Q: What does r2SCAN give for a Ga atom (bonded to 4 O; 3.95 Å from the defect) at an O vacancy holding one H (charge -1; as H on metal; the missing O was bonded to 2 Ga and 1 Zn; nearest metals Zn at 1.4 Å, Ga at 1.4 Å, Ga at 2.0 Å, Zn at 3.4 Å and Zn at 3.7 Å) in amorphous InGaZnO4 generated with a cooling rate of 3 K/ps (remark: not checked against measurements; a learned potential made the glass; it may ionize in a larger cell; metals trap two of the electrons, and in HSE06 such forms are almost never as stable as charge +1; without the cell's charged background, about 0.2 eV higher per unit of positive charge; with the core hole its sign may differ)?
A: The initial-state Ga 1s binding energy relative to the average for gallium in the defect-free film is 0.01 eV and the initial-state chemical shift of the Ga 1s XPS binding energy from the same atom's defect-free value is 0.12 eV.

Task: estimate the r2SCAN result for a Ga atom (with a share of the trapped electrons; neighbours O at 1.90, 1.90, 1.92 and 2.25 Å; nearest metal Ga at 2.48 Å; 1.78 Å from the defect) at an O vacancy (charge 0; the missing O was bonded to 4 Ga; nearest metals Ga at 1.5 Å, Ga at 1.8 Å, Ga at 2.3 Å, Ga at 2.3 Å and Ga at 3.4 Å) in amorphous Ga2O3 (remark: not checked against measurements; a learned potential made the glass; with the core hole its sign may differ).
Answer: initial-state Ga 1s binding energy relative to the average for gallium in the defect-free film -0.20 eV and initial-state chemical shift of the Ga 1s XPS binding energy from the same atom's defect-free value -0.12 eV